Simulation summary

Calculations on FeRuAl2O6 in R3 (+2.25% biaxial (0001) strain at constant perpendicular cell length) with DFT (PBEsol) (remark: doubtful) yield a total magnetic moment per atom of 0.34 μB per atom.

Calculations on Eu2GeP2 in Ibam with PBE+U yield a total magnetic moment per atom of 2.86 μB per atom.

Calculations on NiCo2VSi2 in Pmc2_1 (biaxial ε∥ = +2.4%, (001) plane) with DFT (PBEsol) yield a total magnetic moment per atom of 0.31 μB per atom.

With revPBE, we obtain for a 2D sheet of Bi2FeSe4 (ε_biax = +1.5% in plane) a total magnetic moment per atom of 0.57 μB per atom.